First-principles data

r2SCAN meta-GGA run on (101)-oriented tetragonal Ti3FeRh2 surface (space group P4/mmm), 5.6-Å-thick slab (remark: doubtful) finished: electronic density of states near the Fermi level (within about 0.2 eV) = 0.592 states/eV per atom